First-principles data

Ca₂Pb₃Sn₃ (P4̄m2)
functional: DFT (PBEsol)
density: 8.069 g/cm³
mean distance to the nearest neighbour: 3.362 Å
lattice constant a: 4.774 Å
lattice constant c: 9.553 Å
mean distance from the Sn site to its 12 nearest neighbours: 3.372 Å

YSc₂GaN₄ (C2/m)
functional: PET-OMAD-S (machine-learned potential)
energy of formation: -1.5 eV/atom

TiW₂Se₆ (R3̄)
functional: DFT-LDA
lowest optical phonon at the zone centre (negative if imaginary): -50.25 cm⁻¹

InGaAl₂N₄ (Cm)
functional: HSE06@PBE
calculated smallest direct gap: 2.917 eV